Computed values

TlAlW2O8 (space group P-3m1, #164) | r²SCAN (remark: doubtful: two programs disagree under PBEsol) | extinction coefficient at 193 nm: 1.060
Li2TlCl5 (space group I4mm, #107) | PBEsol | extinction coefficient at 193 nm: 0.154
CsO2I (space group C2/c, #15) | r²SCAN | extinction coefficient at 193 nm: 0.475
Ga2SiSe (space group I-42d, #122) | PBEsol | extinction coefficient at 193 nm: 2.454
InAl4As4Sb (space group I-4m2, #119), at 8 GPa | LAK (remark: doubtful) | extinction coefficient at 193 nm: 2.778
double perovskite Sr2AlTaO6 | HSE06 (remark: doubtful: two programs disagree under PBEsol) | extinction coefficient at 193 nm: 0.488
Be2Zn3S4Te (space group R3m) | PBEsol | extinction coefficient at 193 nm: 2.420
NaAlW2O8 (space group P-3m1, #164) | PBEsol (remark: doubtful: two programs disagree under PBEsol) | extinction coefficient at 193 nm: 0.777
cubic perovskite KNbO3 | HSE06 (remark: doubtful: two programs disagree under PBEsol) | extinction coefficient at 193 nm: 1.226
HfTiGe2O8 (space group I-4, #82), +1.6% biaxial strain in the (001) plane | r²SCAN (remark: doubtful: two programs disagree under PBEsol) | extinction coefficient at 193 nm: 1.211
SrMg2Te3 (space group P-3m1, #164) | PBEsol | extinction coefficient at 193 nm: 2.329
ScB3N4 (space group Amm2, #38), Ima2 order | HSE06 (remark: doubtful: a label or description may not fit the structure that was computed) | extinction coefficient at 193 nm: 0.935
Na2TlCl5 (space group I4mm, #107) | PBEsol | extinction coefficient at 193 nm: 0.159
CsNa2Au3Sb2 (space group R-3m, #166) | PBEsol | extinction coefficient at 193 nm: 1.314
NaBaP (space group F-43m, #216) | PBEsol | extinction coefficient at 193 nm: 1.583
cubic GeTiO3 | PBEsol | extinction coefficient at 193 nm: 2.308 | mean electronic relative permittivity: 9.741 | long-wavelength refractive index (mean over directions): 3.121 | birefringence (extraordinary less ordinary index): 0.000
CaAg2S2 (space group P-3m1, #164) | PBEsol | extinction coefficient at 193 nm: 1.730
Cs5AuO2Se (space group P4/mmm) | PBEsol | extinction coefficient at 193 nm: 0.841
MoCl3 (space group Pm-3m, #221), at 1 GPa | PBEsol (remark: doubtful) | extinction coefficient at 193 nm: 1.017
KFeF6 (space group R-3, #148) | PBEsol | extinction coefficient at 193 nm: 1.592
Rb2LiAgBr2Cl2 (space group Pmm2, #25) | PBEsol | extinction coefficient at 193 nm: 0.670
In2TaNbO8 (space group P2, #3) | PBEsol (remark: doubtful: two programs disagree under PBEsol) | extinction coefficient at 193 nm: 1.404
Bi2SiN2O2 (space group P-3m1, #164) | PBEsol | extinction coefficient at 193 nm: 1.794
LaSeH (space group P-6m2) | WC | extinction coefficient at 193 nm: 2.506